First-principles data

tetragonal MgIr2Ga2 (space group #127) by vdW-DF2 (remark: doubtful: it includes the strain energy of another functional's geometry) => heat of formation -0.23 eV per atom
tetragonal Sr4ZnO5 (space group #79) by HSE06 => heat of formation -2.44 eV per atom
tetragonal PdPtLiZn (space group #139) by PET-OMAD-S (machine-learned potential) => heat of formation -0.53 eV per atom
triclinic La4Y2Ge3Se3 (space group #2) by r²SCAN => heat of formation -1.65 eV per atom
orthorhombic AgCuHgGeSe4 (space group #40) by mBEEF (remark: doubtful: it includes the strain energy of another functional's geometry) => heat of formation -0.15 eV per atom
monoclinic WPd6Au2 (space group #12) by HSE06 => heat of formation -0.06 eV per atom
monoclinic C10H8P3O6V (space group #5) by N12 (remark: doubtful: it includes the strain energy of another functional's geometry) => heat of formation -0.36 eV per atom
tetragonal FrLiHgSe2 (space group #119) by r²SCAN => heat of formation -1.03 eV per atom
tetragonal Sr4Hf3RuO12 (space group #123) by BEEF-vdW (remark: doubtful: it includes the strain energy of another functional's geometry) => heat of formation -3.03 eV per atom
monoclinic FeTe3 (space group #11) by rev-vdW-DF2 => heat of formation 0.03 eV per atom
trigonal FeCoIn (space group #156) by WC (remark: doubtful: it includes the strain energy of another functional's geometry) => heat of formation 0.21 eV per atom
hexagonal LiNbS2 (space group #187) by RPA@r2SCAN => heat of formation -1.52 eV per atom
In2CoNiSb2 (space group R3m) by MACE-MPA-0 (machine-learned potential) => heat of formation -0.11 eV per atom
orthorhombic Na4Ga3Ge (space group #25) by SevenNet-0 (machine-learned potential) => heat of formation -0.06 eV per atom
Mn4Fe2PbSi (space group P-4m2) by SevenNet-l3i5 (machine-learned potential) (remark: doubtful: it relaxed to a cell whose proportions differ from the given one's by over 8%) => heat of formation 0.05 eV per atom
Mg3Cu3Sb4 (space group P-43m) by r²SCAN => heat of formation -0.06 eV per atom